Compound; Space group; Case; Theory; N(E) within ~0.2 eV of E_F [states/eV per atom]; avg. Fermi velocity v_F [10⁵ m/s]; Spin polarization around the Fermi energy [%]; max. atomic spin moment m_s [Bohr magnetons]
MnCoSe; F-43m, cubic; in the unit cell of MnCoTe; DFT (LDA); 0.751; 2.304; 95.37; 3.947